First-principles data

Formula & Space group & Case & Functional & Remark & Electron affinity [eV] & expt. \\
\hline
Cs2RbFeF6 & Fm-3m & (110) surface, 6.5 Å film & hybrid DFT (HSE06) & - & 1.79 & - \\
In2Ga3AsSb4 & Imm2 & (100) surface, 6.6 Å film & WC & - & 4.45 & - \\
SrBiSe$_2$F & - & two-dimensional (2D) nanosheet & DFT (LDA) & - & 4.80 & - \\
strontium titanium fluoride (SrTiF$_6$) & R$\bar{3}$m & (11$\bar{2}$0)-oriented surface, 3.6 Å film & hybrid DFT (HSE06) & - & 3.71 & - \\
vanadium cobalt arsenide (VCoAs) & - & (110)-oriented film, about 8 Å thick (on the ordered crystal's own axes), with Ir for the outermost Co & DFT (r2SCAN) & - & 4.76 & - \\
Co2V2O7 & C2/m & (010) surface, 4.2 Å film & DFT (r2SCAN) & - & 4.54 & - \\
SrTeO$_4$ & - & (100)-oriented film, about 8 Å thick & hybrid DFT (HSE06) & - & 4.70 & - \\
HgZnO2 & R-3m & (11-20) surface, 8.0 Å film & DFT (r2SCAN) & - & 4.20 & - \\
V2SnPt2Se10 & Cm & sheet, 2 layers & r2SCAN+D3(BJ) & - & 5.65 & - \\
ZrSnSe4 & P21/m & sheet, 2 layers & rVV10 & - & 5.47 & - \\
anatase TiO2 & I41/amd & (101) surface, 10.5 Å film & r2SCAN+D3(BJ)-ATM & - & 4.89 & TiO2 (anatase, I41/amd): electron affinity 4.1 eV (conduction band minimum relative to vacuum) \\
Cu$_2$GeS$_2$Te(100) & Imm2 & 7.8 Å film & HSEsol & - & 4.50 & - \\
magnesium silver chloride (MgAgCl$_3$) & R$\bar{3}$ & (11$\bar{2}$0)-oriented surface, 13.0 Å film & DFT (r2SCAN) & - & 3.81 & - \\
hafnium zirconium sulfide (HfZr$_2$S$_6$) & P$\bar{3}$1m & two-dimensional (2D) nanosheet, 3 layers & HLE17 & - & 6.59 & - \\
Pb4SnS4Te & R3m & (11-20) surface, 4.2 Å film & HSE03 & - & 3.07 & - \\
sodium palladium hydride (Na$_2$PdH$_6$) & Fm$\bar{3}$m & (111)-oriented surface, 12.5 Å film & hybrid DFT (HSE06) & - & 2.21 & - \\
LaYO4 & Cm & (010) surface, 4.0 Å film & DFT (r2SCAN) & - & 0.94 & - \\
Ca2Nb2O7 & C2/m & (110) surface, 10.9 Å film & r2SCAN+rVV10 & - & 2.52 & - \\
magnesium cadmium mercury selenide (Mg$_2$CdHgSe$_4$) & P3m1 & (11$\bar{2}$0)-oriented surface, 10.7 Å film & DFT (LDA) & - & 4.61 & - \\
SiS & Cmc2$_1$ & two-dimensional (2D) nanosheet, 4 layers & HSE06+D3 & - & 4.47 & - \\
InAl$_3$PAs$_3$(11$\bar{2}$0) & R3m & 4.1 Å film & hybrid DFT (HSE06) & - & 3.46 & - \\
PbCdBr$_2$I$_2$ & C2/m & two-dimensional (2D) nanosheet, 3 layers & r2SCAN+rVV10 & - & 3.71 & - \\
tin telluride (SnTe$_2$) & Pa$\bar{3}$ & (110)-oriented surface, 7.9 Å film & vdW-DF3-opt2 & doubtful: the cells may differ in a second way, such as a distortion that only some of them made, so their differences needn't come from the stated change & 4.56 & - \\
mercury phosphide (HgP$_2$) & Pna2$_1$ & (100)-oriented surface, 9.8 Å film & GAM & - & 3.42 & - \\